Simulation summary

GGA-PBE gives anatase HfO2 (I41/amd) an E − E(Pca21) of -34.60 meV atom⁻¹.